Calculated properties

compound & symmetry & method & result \\
\hline
Mg6Ni2Sn & Immm & r²SCAN & volume-normalised absorption cross-section of a small spherical particle in water over 400–700 nm 14 μm²/μm³; volume-normalised absorption cross-section of a small spherical particle in water over 700–1350 nm 4.5 μm²/μm³ \\
ordered MgI$_{0.5}$Br$_{1.5}$ & P$\bar{3}$m1, trigonal & r2SCAN+rVV10 & abs(C$_Q$) for Br 34.7 MHz; highest zero-field quadrupole resonance frequency of the Br nuclei 18.3 MHz \\